Simulation summary

According to r2SCAN+rVV10 on rescaled rev-vdW-DF2 geometries, O-doped Cu(100) (one substitutional dopant, site 5.4 Å below the surface) (O relaxes off the site) (remark: the same calculation in rev-vdW-DF2 missed its lab check on pure metals) has an E_sub (O from H₂O(g) − H₂(g), Cu to Cu(s)) of 2.67 eV.